Calculated properties

Calculations on an O atom (bonded to 1 In, 1 Ga and 1 Zn; 2.96 Å from the defect) at an O vacancy holding one H (charge -1; as H on metal; the missing O was bonded to 1 Ga and 3 Zn; nearest metals Ga at 1.7 Å, Zn at 2.0 Å, Zn at 2.5 Å, Zn at 2.6 Å and Zn at 3.3 Å) in amorphous multicomponent oxide with In, Ga and Zn cations in a mole ratio of 1:1:4 with r2SCAN meta-GGA (remark: such values missed their lab check; a learned potential made the glass; it may ionize in a larger cell; metals trap two of the electrons, and in HSE06 such forms are almost never as stable as charge +1; includes a lasting rearrangement of the glass) yield a quadrupole coupling C_Q of ¹⁷O of 5.00 MHz and a field-gradient asymmetry η of 0.55.

Calculations on low-quartz SiO₂(0001), initially bare with surface Si-O-Si linkages, after 7.0 O per square nanometer are each substituted with 2 F (periodic surface cell, 1.44 nm² in area) with RPBE//r2SCAN+rVV10 (remark: a rebuilt layer, which a real surface needn't reach) yield a shift of the vacuum level from the unmodified surface (against the potential deep in the slab) of 0.62 eV.